TaRh$_{3}$Zn$_{2}$ (#123) | r2SCAN+SOC | formation enthalpy: -0.56 eV atom⁻¹
ordered CsRbAuAs$_{0.5}$P$_{0.5}$ (#6) | rSCAN (remark: doubtful: it includes the strain energy of another functional's geometry) | formation enthalpy: -0.54 eV atom⁻¹
Sr2MgCu (P4mm) | r²SCAN | formation enthalpy: 0.07 eV atom⁻¹
ordered Sn$_{0.6}$Si$_{0.4}$ (#166) | PET-OMat-S (machine-learned potential) | formation enthalpy: 0.13 eV atom⁻¹
CoRu$_{7}$ (#225) | PET-OMat-S (machine-learned potential) | formation enthalpy: 0.16 eV atom⁻¹
CaPdH$_{6}$ (#166) | PET-MAD-S 1.6 (machine-learned potential) | formation enthalpy: -0.19 eV atom⁻¹
CrFeCoPb (#216) | PBEsol | formation enthalpy: 0.49 eV atom⁻¹
Zr$_{3}$Te$_{3}$SSe$_{2}$ (#8) | r²SCAN (remark: doubtful: it includes the strain energy of another functional's geometry) | formation enthalpy: -1.35 eV atom⁻¹
ordered Rb$_{0.6}$Li$_{0.4}$I (#71) | PBEsol | formation enthalpy: -1.53 eV atom⁻¹
CdPb$_{5}$S$_{2}$Se$_{4}$ (#1) | MACE-MPA-0 (machine-learned potential) | formation enthalpy: -0.54 eV atom⁻¹
NaLiO (F-43m) | LDA | formation enthalpy: -1.61 eV atom⁻¹
Y$_{2}$PtAg (#38) | BEEF-vdW | formation enthalpy: -0.76 eV atom⁻¹